With r2SCAN, we obtain for Cs₂CaP₂O₆ in #166 an EFG V_zz (Cs) of 8.22 ×10²¹ V/m², a Cs-site field-gradient asymmetry parameter of 0.00, an absolute value of the nuclear quadrupole coupling constant of cesium of 0.682 MHz, a highest nuclear quadrupole resonance frequency of cesium of 0.146 MHz, an EFG V_zz (Ca) of 1.95 ×10²¹ V/m² and a Ca-site field-gradient asymmetry parameter of 0.00.

Calculations on TeOF₂ in #52 with r2SCAN+rVV10 yield an EFG V_zz (Te) of -42.6 ×10²¹ V/m², a Te-site field-gradient asymmetry parameter of 0.26, an EFG V_zz (O) of 15.0 ×10²¹ V/m², an O-site field-gradient asymmetry parameter of 0.38, an absolute value of the nuclear quadrupole coupling constant of oxygen of 9.28 MHz and a highest nuclear quadrupole resonance frequency of oxygen of 2.71 MHz.

Calculations on BaNi2Al in Pmmn with r2SCAN yield an EFG V_zz (Ba) of -15.8 ×10²¹ V/m², a Ba-site field-gradient asymmetry parameter of 0.30, an absolute value of the nuclear quadrupole coupling constant of barium of 90.2 MHz, a highest nuclear quadrupole resonance frequency of barium of 45.8 MHz, an EFG V_zz (Ni) of 4.49 ×10²¹ V/m² and a Ni-site field-gradient asymmetry parameter of 0.51.

With r2SCAN, we obtain for MgCr₄S₈ in #216 an EFG V_zz (Mg) of 0.00 ×10²¹ V/m², an EFG V_zz (Cr) of 0.38 ×10²¹ V/m², a Cr-site field-gradient asymmetry parameter of 0.00, an absolute value of the nuclear quadrupole coupling constant of chromium of 1.39 MHz and a highest nuclear quadrupole resonance frequency of chromium of 0.693 MHz.

With r2SCAN, we obtain for Y₄Ni₃Pd in #25 an EFG V_zz (Pd) of 6.44 ×10²¹ V/m², a Pd-site field-gradient asymmetry parameter of 0.73, an absolute value of the nuclear quadrupole coupling constant of palladium of 103 MHz and a highest nuclear quadrupole resonance frequency of palladium of 28.5 MHz.

With r2SCAN, we obtain for ScTaIr₂Sb₂ in #31 an EFG V_zz (Sc) of 1.18 ×10²¹ V/m², a Sc-site field-gradient asymmetry parameter of 0.25, an absolute value of the nuclear quadrupole coupling constant of scandium of 6.27 MHz, a highest nuclear quadrupole resonance frequency of scandium of 1.34 MHz, an EFG V_zz (Ta) of 2.78 ×10²¹ V/m² and a Ta-site field-gradient asymmetry parameter of 0.79.

With r2SCAN+U, we obtain for Cs₂PuO₂F₄ in #12 an EFG V_zz (Cs) of -3.04 ×10²¹ V/m², a Cs-site field-gradient asymmetry parameter of 0.76, an absolute value of the nuclear quadrupole coupling constant of cesium of 0.252 MHz, a highest nuclear quadrupole resonance frequency of cesium of 0.051 MHz, an EFG V_zz (O) of 4.09 ×10²¹ V/m² and an O-site field-gradient asymmetry parameter of 0.06.

With r2SCAN, we obtain for Nb₂Rh₂GaSb in #122 an EFG V_zz (Nb) of -2.25 ×10²¹ V/m², a Nb-site field-gradient asymmetry parameter of 0.98, an absolute value of the nuclear quadrupole coupling constant of niobium of 17.4 MHz, a highest nuclear quadrupole resonance frequency of niobium of 2.66 MHz, an EFG V_zz (Rh) of -4.53 ×10²¹ V/m² and a Rh-site field-gradient asymmetry parameter of 0.98.